Simulation summary

At the rev-vdW-DF2 level, V_Te× (4-fold site) in a sheet of LaTe₃ (32-atom cell, Te-rich) (remark: doubtful: it includes the strain energy of another functional's geometry) shows an E_f of 1.0 eV. According to revTPSS, V_Ge× (site 3 of 3) in ordered Ge₀.₃₇₅Si₀.₆₂₅ (Pmm2) (32-atom cell, Ge-rich) (remark: doubtful: it includes the strain energy of another functional's geometry) has an E_f of 3.2 eV.